DFT results

the reaction WBr5* + Si* → WBr4* + SiBr* on Si-terminated tetragonal WSi2(112) precovered with 14.5 Si per nm², 1.24 nm² cell by harmonic transition-state theory on rev-vdW-DF2 (remark: this method missed its lab check on clean surfaces' barriers; it may split as it lands; the surface itself rearranges; the search may have missed a lower arrangement of the layer; only an estimate, as no saddle converged; may be too fast, as any rise to the separated fragments isn't counted) → log10 of the forward rate constant in s⁻¹ (200 °C, per site at unit coverages) -3.3, log10 of the forward rate constant in s⁻¹ (300 °C, per site at unit coverages) -0.5, log10 of the forward rate constant in s⁻¹ (400 °C, per site at unit coverages) 1.5
reaction Mo(C6H6)2* → Mo(cyclo[CCHCHCHCHCH])(C6H6)* + H* on Si-terminated tetragonal MoSi2(112) precovered with 3.6 N(CH3)2 per nm², 1.65 nm² cell by harmonic transition-state theory on optB88-vdW//rev-vdW-DF2 (remark: the same calculation in rev-vdW-DF2 missed its lab check on clean surfaces' barriers; the surface itself rearranges; may be too fast, as any rise to the separated fragments isn't counted) → log10 of the forward rate constant in s⁻¹ (200 °C) -3.0, log10 of the forward rate constant in s⁻¹ (300 °C) -0.4, log10 of the forward rate constant in s⁻¹ (400 °C) 1.5, log10 of the reaction probability per collision from the gas (300 °C, if the layer doesn't block it) -9.2
elementary step CH<sub>3</sub>OH* → CH<sub>3</sub>O* + H* on the Ir(111) surface precovered by 2.5 Me-amd nm⁻², 1.61 nm² cell, Me-amd: N,N'-dimethylacetamidinate by harmonic transition-state theory on RPBE//rev-vdW-DF2 → log10 of the forward rate constant in s⁻¹ (200 °C) 1.9, log10 of the forward rate constant in s⁻¹ (300 °C) 3.6, log10 of the forward rate constant in s⁻¹ (400 °C) 4.7, log10 of the backward rate constant in s⁻¹ (300 °C, per site at unit coverages) 10.4
reaction Cu(P(CH3)3)(acac)* → Cu(CH3C(O)CHC(CH2)O)(P(CH3)3)* + H* on Al-terminated θ-CuAl2(001) precovered with 5.5 CH3 per nm², 1.83 nm² cell, acac: acetylacetonate by harmonic transition-state theory on r2SCAN+rVV10//rev-vdW-DF2 (remark: the same calculation in rev-vdW-DF2 missed its lab check on clean surfaces' barriers; the surface itself rearranges; the layer rearranges into a higher form than its reference, and a lower one may exist; it may split as it lands; may be too fast, as any rise to the separated fragments isn't counted) → log10 of the forward rate constant in s⁻¹ (200 °C) -1.3, log10 of the forward rate constant in s⁻¹ (300 °C) 1.2, log10 of the forward rate constant in s⁻¹ (400 °C) 3.0
decomposition of SiCl<sub>2</sub>I* into SiClI* and Cl* over Ni/Si-terminated NiSi(010) (lattice constants ordered b < a < c) by harmonic transition-state theory on RPBE//rev-vdW-DF2 → log10 of the forward rate constant in s⁻¹ (200 °C) 9.7, log10 of the forward rate constant in s⁻¹ (300 °C) 10.3, log10 of the forward rate constant in s⁻¹ (400 °C) 10.6, log10 of the backward rate constant in s⁻¹ (300 °C, per site at unit coverages) 3.6
the reaction SiH4* → SiH3* + H* on Si-terminated NiSi2(111) precovered with 13.0 Ni per nm², 1.15 nm² cell by harmonic transition-state theory on rev-vdW-DF2 (remark: this method missed its lab check on clean surfaces' barriers) → log10 of the forward rate constant in s⁻¹ (200 °C) 12.2, log10 of the forward rate constant in s⁻¹ (300 °C) 12.4, log10 of the forward rate constant in s⁻¹ (400 °C) 12.5, log10 of the backward rate constant in s⁻¹ (300 °C, per site at unit coverages) 8.9, log10 of the reaction probability per collision from the gas (300 °C) 0.0
reaction CoCp2* → Co(cyclo[CCHCHCHCH])(Cp)* + H* on Co/Si-terminated CoSi(100) precovered with 2.6 N(CH3)2 per nm², 1.56 nm² cell by harmonic transition-state theory on optB88-vdW//rev-vdW-DF2 (remark: the same calculation in rev-vdW-DF2 missed its lab check on clean surfaces' barriers; may be too fast, as any rise to the separated fragments isn't counted) → log10 of the forward rate constant in s⁻¹ (200 °C) 9.5, log10 of the forward rate constant in s⁻¹ (300 °C) 10.0, log10 of the forward rate constant in s⁻¹ (400 °C) 10.4
*N<sub>2</sub>O → *NO + *N on CH<sub>3</sub>*-precovered Ru(0001), 5.9 CH<sub>3</sub>* nm⁻², 1.02 nm² cell by harmonic transition-state theory on r2SCAN+rVV10//rev-vdW-DF2 (remark: the same calculation in rev-vdW-DF2 missed its lab check on clean surfaces' barriers) → log10 of the forward rate constant in s⁻¹ (200 °C) 10.3, log10 of the forward rate constant in s⁻¹ (300 °C) 10.6, log10 of the forward rate constant in s⁻¹ (400 °C) 10.9, log10 of the backward rate constant in s⁻¹ (300 °C, per site at unit coverages) -7.8, log10 of the reaction probability per collision from the gas (300 °C, if the layer doesn't block it) 0.0
the reaction Zr(CH3)2Cp2* → Zr(CH2)(CH3)Cp2* + H* on Si-terminated ZrSi2(021) (axes c < a < b) by harmonic transition-state theory on RPBE//rev-vdW-DF2 → log10 of the forward rate constant in s⁻¹ (200 °C) 4.0, log10 of the forward rate constant in s⁻¹ (300 °C) 5.4, log10 of the forward rate constant in s⁻¹ (400 °C) 6.5, log10 of the backward rate constant in s⁻¹ (300 °C, per site at unit coverages) -1.2, log10 of the reaction probability per collision from the gas (300 °C) -14.4
reaction Ir(PF3)* → Ir* + PF3* on Si-terminated IrSi(011) (axes b < a < c) precovered with 10.2 P per nm², 1.57 nm² cell by harmonic transition-state theory on optB88-vdW//rev-vdW-DF2 (remark: the same calculation in rev-vdW-DF2 missed its lab check on clean surfaces' barriers) → log10 of the forward rate constant in s⁻¹ (200 °C) -2.8, log10 of the forward rate constant in s⁻¹ (300 °C) 0.1, log10 of the forward rate constant in s⁻¹ (400 °C) 2.2
reaction Cu(dmap)2* + H* → Cu(dmap)* + Hdmap* on Al/Cu-terminated η2-CuAl(001) (axes b < c < a), Hdmap: 1-dimethylamino-2-propanol, dmap: 1-dimethylamino-2-propoxide by harmonic transition-state theory on r2SCAN+rVV10//rev-vdW-DF2 (remark: the same calculation in rev-vdW-DF2 missed its lab check on barriers) → log10 of the forward rate constant in s⁻¹ (200 °C, per site at unit coverages) -5.8, log10 of the forward rate constant in s⁻¹ (300 °C, per site at unit coverages) -2.1, log10 of the forward rate constant in s⁻¹ (400 °C, per site at unit coverages) 0.4, log10 of the backward rate constant in s⁻¹ (300 °C, per site at unit coverages) 2.1
the reaction CH3CCH* → CH3CC* + H* on Al/Ru-terminated RuAl(110) by harmonic transition-state theory on RPBE//rev-vdW-DF2 → log10 of the forward rate constant in s⁻¹ (200 °C) 6.2, log10 of the forward rate constant in s⁻¹ (300 °C) 7.7, log10 of the forward rate constant in s⁻¹ (400 °C) 8.8, log10 of the backward rate constant in s⁻¹ (300 °C, per site at unit coverages) 9.2, log10 of the reaction probability per collision from the gas (300 °C) 0.0
elementary step AlH(CH<sub>3</sub>)<sub>2</sub>* → Al(CH<sub>3</sub>)<sub>2</sub>* + H* on NiAl(110) (Al/Ni termination) precovered with 3.0 ethylcyclopentadienyl (EtCp) per nm², 1.64 nm² cell by harmonic transition-state theory on RPBE//rev-vdW-DF2 (remark: the layer rearranges into a higher form than its reference, and a lower one may exist) → log10 of the forward rate constant in s⁻¹ (200 °C) 12.1, log10 of the forward rate constant in s⁻¹ (300 °C) 12.3, log10 of the forward rate constant in s⁻¹ (400 °C) 12.5, log10 of the backward rate constant in s⁻¹ (300 °C, per site at unit coverages) 11.4
reaction MoO2(acac)2* + O* → MoO2(CH3C(O)CHC(CH2)O)(acac)* + OH* on Mo(111), acac: acetylacetonate by harmonic transition-state theory on r2SCAN+rVV10//rev-vdW-DF2 (remark: the same calculation in rev-vdW-DF2 missed its lab check on barriers) → log10 of the forward rate constant in s⁻¹ (200 °C, per site at unit coverages) 5.7, log10 of the forward rate constant in s⁻¹ (300 °C, per site at unit coverages) 6.9, log10 of the forward rate constant in s⁻¹ (400 °C, per site at unit coverages) 7.8, log10 of the backward rate constant in s⁻¹ (300 °C, per site at unit coverages) 0.5
reaction Ni(tmeda)(C2H4)Cl* → Ni(tmeda)Cl* + C2H4* on Ni(111), tmeda: tetramethylethylenediamine by harmonic transition-state theory on RPBE//rev-vdW-DF2 (remark: the path may rise further; only an estimate, as no saddle converged; further bonds break past the saddle) → log10 of the forward rate constant in s⁻¹ (200 °C) 13.0, log10 of the forward rate constant in s⁻¹ (300 °C) 13.1, log10 of the forward rate constant in s⁻¹ (400 °C) 13.1, log10 of the backward rate constant in s⁻¹ (300 °C, per site at unit coverages) 2.8
reaction Rh(acac)(cod)* → Rh(acac)* + cod* on Rh(111) precovered with 0.6 acac per nm², 1.57 nm² cell, acac: acetylacetonate, cod: 1,5-cyclooctadiene by harmonic transition-state theory on r2SCAN+rVV10//rev-vdW-DF2 (remark: the same calculation in rev-vdW-DF2 missed its lab check on clean surfaces' barriers; DFT didn't follow the whole path; the slab's lower magnetic state isn't used; may be too fast, as any rise to the separated fragments isn't counted) → log10 of the forward rate constant in s⁻¹ (200 °C) -5.7, log10 of the forward rate constant in s⁻¹ (300 °C) -2.1, log10 of the forward rate constant in s⁻¹ (400 °C) 0.5, log10 of the reaction probability per collision from the gas (300 °C, if the layer doesn't block it) 0.0
the reaction CH3CC* → CH2CC* + H* on Si/Ti-terminated Ti5Si3(0001) by harmonic transition-state theory on rev-vdW-DF2 (remark: this method missed its lab check on barriers; the program warned about an electronic state) → log10 of the forward rate constant in s⁻¹ (200 °C) -1.2, log10 of the forward rate constant in s⁻¹ (300 °C) 1.2, log10 of the forward rate constant in s⁻¹ (400 °C) 2.9, log10 of the backward rate constant in s⁻¹ (300 °C, per site at unit coverages) -0.9
formation of SiBr<sub>2</sub>* and Cl* from adsorbed SiBr<sub>2</sub>Cl on (010)-oriented ScSi with Sc/Si surface termination (Miller indices for c < a < b) by harmonic transition-state theory on RPBE//rev-vdW-DF2 (remark: the barrier may be too low, as DFT didn't follow the whole path) → log10 of the forward rate constant in s⁻¹ (200 °C) 11.3, log10 of the forward rate constant in s⁻¹ (300 °C) 11.5, log10 of the forward rate constant in s⁻¹ (400 °C) 11.6, log10 of the backward rate constant in s⁻¹ (300 °C, per site at unit coverages) 0.6
acac* + N<sub>2</sub>H<sub>4</sub>* → Hacac* + NH<sub>2</sub>NH* on Pt(111), Hacac: acetylacetone (enol), acac: acetylacetonate by harmonic transition-state theory on optB88-vdW//rev-vdW-DF2 (remark: the same calculation in rev-vdW-DF2 missed its lab check on barriers; a lower minimum lies just before the saddle) → log10 of the forward rate constant in s⁻¹ (200 °C, per site at unit coverages) 11.5, log10 of the forward rate constant in s⁻¹ (300 °C, per site at unit coverages) 11.5, log10 of the forward rate constant in s⁻¹ (400 °C, per site at unit coverages) 11.5
RhCl(CO)<sub>2</sub>* ⟶ Rh(CO)<sub>2</sub>* + Cl* on a 7.6 nm⁻² I-precovered, Si-terminated RhSi(011) surface (MnP type, b < a < c), 1.58 nm² cell by harmonic transition-state theory on rev-vdW-DF2 (remark: this method missed its lab check on clean surfaces' barriers; the saddle is mainly another motion than the bond's breaking; may be too fast, as any rise to the separated fragments isn't counted) → log10 of the forward rate constant in s⁻¹ (200 °C) 0.4, log10 of the forward rate constant in s⁻¹ (300 °C) 2.3, log10 of the forward rate constant in s⁻¹ (400 °C) 3.7
reaction Ti(cyclo[CCHCHCHCH])Cl3* → TiCl3* + cyclo[CCHCHCHCH]* on Si-terminated C49-TiSi2(021) (axes a < c < b) by harmonic transition-state theory on RPBE//rev-vdW-DF2 (remark: the saddle has no imaginary mode on a rigid slab; a much lower path may exist; DFT didn't follow the whole path) → log10 of the forward rate constant in s⁻¹ (200 °C) -1.9, log10 of the forward rate constant in s⁻¹ (300 °C) 0.7, log10 of the forward rate constant in s⁻¹ (400 °C) 2.5
elementary step SiHCl<sub>3</sub>* → SiHCl<sub>2</sub>* + Cl* on the Si termination of NbSi<sub>2</sub>(10-12) at 6.5 nm⁻² Br precoverage, 1.53 nm² cell by harmonic transition-state theory on optB88-vdW//rev-vdW-DF2 (remark: the same calculation in rev-vdW-DF2 missed its lab check on clean surfaces' barriers; the surface itself rearranges; the layer rearranges into a higher form than its reference, and a lower one may exist) → log10 of the forward rate constant in s⁻¹ (200 °C) -17.8, log10 of the forward rate constant in s⁻¹ (300 °C) -12.6, log10 of the forward rate constant in s⁻¹ (400 °C) -9.0, log10 of the backward rate constant in s⁻¹ (300 °C, per site at unit coverages) -5.4, log10 of the reaction probability per collision from the gas (300 °C, if the layer doesn't block it) -25.0
reaction Al(N(CH<sub>3</sub>)<sub>2</sub>)* + H* → Al* + HN(CH<sub>3</sub>)<sub>2</sub>* on Al-terminated Ni<sub>2</sub>Al<sub>3</sub>(10-11) by harmonic transition-state theory on RPBE//rev-vdW-DF2 (remark: the saddle is only one stage's, and another may be higher; DFT didn't follow the whole path) → log10 of the forward rate constant in s⁻¹ (200 °C, per site at unit coverages) 0.8, log10 of the forward rate constant in s⁻¹ (300 °C, per site at unit coverages) 3.1, log10 of the forward rate constant in s⁻¹ (400 °C, per site at unit coverages) 4.7, log10 of the backward rate constant in s⁻¹ (300 °C, per site at unit coverages) 3.6
surface reaction SiH<sub>3</sub>N(CH<sub>3</sub>)<sub>2</sub>(a) → N(CH<sub>3</sub>)<sub>2</sub>(a) + SiH<sub>3</sub>(a) on Si-terminated TaSi<sub>2</sub>(10-12) with F preadsorbed at 15.7 atoms nm⁻², 1.53 nm² cell by harmonic transition-state theory on r2SCAN+rVV10//rev-vdW-DF2 (remark: the same calculation in rev-vdW-DF2 missed its lab check on clean surfaces' barriers; the surface itself rearranges; the layer rearranges into a lower form than its reference; it may split as it lands; the layer has a lower arrangement that the search missed; the barrier may be too high, as the path starts above the reactants' lowest state; counts from the reactant's rearranged layer; the top may be too high, as its layer is in a higher form than the reactant's; the search may have missed a lower arrangement of the layer; may include a further rebuilding of the surface; only an estimate, as no saddle converged; may be too fast, as any rise to the separated fragments isn't counted) → log10 of the forward rate constant in s⁻¹ (200 °C) -9.5, log10 of the forward rate constant in s⁻¹ (300 °C) -5.9, log10 of the forward rate constant in s⁻¹ (400 °C) -3.3